Computed values

(10-11)-oriented HfNi₆Ge₆ surface (P6/mmm, #191), 7.6 Å thick film by r2SCAN → electronic DOS in a window of about ±0.2 eV centered on the Fermi energy 0.740 states/eV per atom
(11-20)-oriented La₃Bi₂Te surface (P-3m1, #164), 9.2 Å thick film by r²SCAN+rVV10 → electronic DOS in a window of about ±0.2 eV centered on the Fermi energy 0.472 states/eV per atom